Calculated properties

At the r2SCAN level, WSe2: monolayer WSe2 with 2 O and 1 H added, and 1 Se removed, structure 0e02e1 shows an energy relative to the starting structure of -0.30 eV.
According to r2SCAN+rVV10, Hf(HPO$_3$)$_2$ (P$\bar{3}$m1, No. 164) has a self-trapping energy of the electron polaron of 0.13 eV and an energy of the self-trapped electron level below the conduction band edge of 1.10 eV.
According to r2SCAN, Mg$_6$In$_2$Sn (P$\bar{6}$2m, No. 189) has a theoretical energy band gap of 0.00 eV.
In the lab, Pt3Al (phase not stated) shows a density of 17.453 g/cm³ (X-ray). At the r2SCAN level, Pt$_3$Al (P4/mbm, No. 127) shows a D$_{calc}$ of 17.23 g/cm^3, an energy relative to competing phases of -37 meV per atom, a cohesive energy of 5.89 eV atom⁻¹ and a DOS at the Fermi level of 0.51 per eV per atom.